Compound & Case & Theory & Remark & Result \\
\hline
interstitial O at the coincidence interface of B20 CoSi(001) with TiN(001) & one solute atom per 0.77 nm², matched at 4:9 surface cells, rotated by 0°, TiN strained by -2.4% and -2.4% & DFT-PBEsol & not checked against measurements; an idealized interface, with no sites tried inside the TiN; the interface was relaxed in a higher electronic state & ground-state-site segregation energy from an interstitial site in bulk CoSi (negative if energetically favourable) -3.59 eV \\
interstitial H at the coincidence interface of B20 CoSi(001) with Ta-terminated WC-type TaN(0001) & energetically preferred interstitial site, solute coverage of one atom per 1.54 nm², surface unit cells matched 8:21, relative rotation 0°, -0.5% and -1.5% strain on TaN & DFT-r2SCAN & not checked against measurements; an idealized interface, with no sites tried inside the TaN; the host has moments that may be an artifact; the interface was relaxed in a higher electronic state & segregation energy relative to an interstitial site in bulk CoSi (negative = favourable) -0.92 eV \\